First-principles data

* Ag₂KO₄Sb in P4₁22: r2SCAN G-modulus 27 GPa, tensile modulus 73 GPa
* As₄Br₂F₄Ir₄Sr₅ in I4mm: r2SCAN+rVV10 G-modulus 36 GPa, tensile modulus 92 GPa
* BeN₄Si₂Zn in Pc: r2SCAN+rVV10 G-modulus 151 GPa, tensile modulus 369 GPa
* Zr₃NiO (zirconium nickel oxide) in Cmcm: r2SCAN G-modulus 76 GPa, tensile modulus 196 GPa
* Ta-Re-Au compound Ta₄ReAu₂ in I4/mmm: r2SCAN G-modulus 85.2 GPa, tensile modulus 228 GPa
* AlCaCoO₅Sr in P2₁2₁2₁: r2SCAN G-modulus 56 GPa, tensile modulus 143 GPa
* Ir₈Li₃Si₈Ta₅Ti₃ in R3m: r2SCAN G-modulus 97 GPa, tensile modulus 253 GPa
* La-Ni compound La₄Ni₁₃ in R3̄m: r2SCAN G-modulus 32 GPa, tensile modulus 87 GPa
* AgIn5Hf2(BO3)8 in P-1: r2SCAN G-modulus 70 GPa, tensile modulus 183 GPa
* BaMg₂O₁₂P₂TlV in P3̄: r2SCAN+rVV10 G-modulus 38 GPa, tensile modulus 96 GPa
* Zn8Ti12N9 in P-1: r2SCAN G-modulus 84 GPa, tensile modulus 213 GPa
* Mo-Ru compound MoRu₃ in P6̄m2: r2SCAN G-modulus 151 GPa, tensile modulus 390 GPa